| Crystal | Symmetry | System | Functional | Remark | Result |
|---|---|---|---|---|---|
| amorphous InGaZnO4 (cooled at 270 K/ps) | - | O atom (bonded to 2 Ga and 1 Zn; to 1 In, 2 Ga and 1 Zn without the defect; 2.79 Å from the defect) at interstitial H (charge -1; as a hydroxyl; nearest metals Zn at 2.4 Å, Ga at 2.4 Å, Ga at 2.8 Å, Ga at 3.4 Å and Ga at 3.6 Å) | HSE06 on r²SCAN geometries | such values missed their lab check; a learned potential made the glass; metals trap two of the electrons, and in HSE06 such forms are almost never as stable as charge +1; includes a lasting rearrangement of the glass | ¹⁷O quadrupolar coupling constant C_Q 5.57 MHz |
| Si (silicon) | - | complex of oxygen in an interstitial position and hydrogen in an interstitial position, charge 0, spin 1/2, about Cs symmetry, nucleus: Si with 4 Si at 2.35 to 2.36 Å, 3.51 Å from the atom with the most spin, mean of 2 alike | PBEsol on HSE06 geometries | this charge is never the stable one; probably depends on the cell's size; the isotropic part lacks core polarization | isotropic hyperfine interaction with the ²⁹Si nucleus -18.5 MHz; ²⁹Si anisotropic hyperfine parameter b (with A∥ = a + 2b) 0.52 MHz |
| hydroxylated anatase TiO2 (001) surface, terminal OH density 4.7 nm⁻², following replacement of 3.1 OH nm⁻² by Br | - | reaction OH(surface) + 1/2 Br2(g) → Br(surface) + 1/2 O2(g) + 1/2 H2(g), 1.28 nm² cell | r²SCAN+rVV10 | not checked against measurements | integral reaction energy at this coverage, averaged from zero coverage 1.86 eV |
| clean tungsten (110) surface | - | MoF6 adsorbed on a full inhibitor layer of acetic acid (bound by AcOH → C2H3O2* + ½ H2; 7.4 per nm²), less one molecule per cell,, 1.48 nm² cell, gas at 10 Pa | transition-state theory on rev-vdW-DF2//r²SCAN+rVV10 | not checked against measurements; each molecule is taken to wait as the bound ion; the adsorbed precursor is ionized, so this holds only at about one per cell; with estimated vibrations | log10(equilibrium coverage) of the molecularly adsorbed species at 400 °C, as a fraction of sites and with reactions neglected -0.6 |
| cubic GaAs (gallium(III) arsenide) | F-43m | Sn_Ga at the (111) CTB, a rotation twin, charge +1 | r²SCAN (VASP) | - | net atomic charge of Sn from Bader analysis, site nearest the fault plane 0.8 e; distance from Sn on the site closest to the fault plane to its nearest As neighbor 2.602 Å; off-center displacement of Sn at the site closest to the fault plane 0.01 Å; Bader charge on Sn in the bulk-like region far from the fault 0.8 e; shortest Sn–As bond length far from the fault 2.599 Å; off-center displacement of Sn far from the fault 0.01 Å |
| NH3/Al3Sc(111), Al/Sc-terminated surface | - | 1.16 nm² cell | rev-vdW-DF2 | - | eΦ at an adsorbate coverage of 5.2 per nm² 2.22 eV; average QTAIM (Bader) charge per adsorbate at 5.2 nm⁻² -0.12 e |
| gaseous WO2F | - | name: fluorodioxotungsten | ωB97M-V//ωB97X-D3(BJ) | - | W 5d AO contribution to the excess-electron MO (optimized anion) 56 %; W 6s AO contribution to the excess-electron MO (optimized anion) 40 %; root-mean-square radius of the excess electron's orbital at the optimized anion geometry 1.6 Å |
| boron-doped HfO2, monoclinic P21/c polymorph, 12.5% cation-site substitution, 3.12% of O sites vacant as compensation | - | stress-free, one quasi-random Hf28B4O62 cell | r²SCAN+rVV10 | - | average Bader charge per B atom 2.43 e; average Bader charge per Hf atom 2.72 e; average Bader charge per O atom -1.39 e |
| GaN (gallium(III) nitride) | - | complex of the nitrogen self-interstitial and a substitutional boron impurity at the gallium site, charge 0, spin 1/2, about Cs symmetry | r²SCAN on HSE06 geometries | - | total net spin on boron atoms 0.00 electrons; total net spin on gallium atoms 0.05 electrons; total net spin on nitrogen atoms 0.95 electrons |
| the seventh transition state in the aqueous cleavage of the Si-N bond of Si(NH2)3-NHSi(CH3)3 (a cluster model of SiCN) by water (helped by H3PO4) | - | 3 further explicit waters, etchant at 1 mol/L, associative path; at this point: Si-N breaks | ωB97M-V/SMD//B3LYP-D4 | - | Wiberg index of the scissile Si–N bond to the leaving group 0.15; charge of the central Si in Knizia's intrinsic atomic orbital scheme 1.78 e; leaving N atom charge (IAO) -0.98 e |
| α-Al2O3 | R-3c | Y on Al's site, net spin 1 μB at charge +1 and 0 μB at charge 0 | DD-r²SCAN | such values missed their lab check | emission linewidth at 0 K for electron capture by the +1 charge state 0.80 eV |
| gaseous SFBr | - | name: bromofluorosulfur | PBE0-D3(BJ)//ωB97X-D3(BJ) | - | adiabatic ionization energy 9.35 eV |
| hydroxylated monoclinic ZrO2(-111) surface (4.5 bridging OH/nm²) | - | N atom (in C9H24HfN3; bonded to 2 C and Hf) of the adsorbed product of the step O-H* + Hf(NEtMe)4 → O-Hf(NEtMe)3* + HNEtMe, coverage 0.75 per nm² | r²SCAN ΔSCF on r²SCAN+rVV10 geometries | its lab check passed, but had no case like this; the product may have lower forms | N 1s core ionization energy (relative to the vacuum level of the surface with no adsorbate, calibrated using one experimental peak) 402.07 eV |
| the gas-phase dissociative ionization e⁻ + 2-C4F8 → CF3CFCF + CF3⁺ + 2 e⁻ | - | parent molecule: (E)-octafluoro-2-butene | PBE0-D3(BJ)//ωB97X-D3(BJ) | - | thermochemical threshold at 0 K 13.31 eV |
| amorphous SiO2 with 4.1 OH per nm² | - | reaction O-H* + RuO4 → O-RuO3(OH)* at a full inhibitor layer of 1,2,4-triazole (bound by triazole + OH* → C2H2N3* + H2O; 3.4 per nm²), less one molecule per cell,, 1.45 nm² cell, gas at 10 Pa | transition-state theory on optB88-vdW//r²SCAN+rVV10 | not checked against measurements; one patch of a glass that a learned potential made; the slab has a lower form; with estimated vibrations | decadic logarithm of the rate coefficient in s⁻¹ for reaction out of the adsorbed state at 250 °C 0.0 |
| the gas-phase reaction BMe2(NiPr2) → BMe2 + NiPr2 | - | - | ωB97M(2)//PBE0-D3(BJ) | not checked against measurements | bond dissociation enthalpy (BDE) at 298 K 505.6 kJ mol⁻¹ |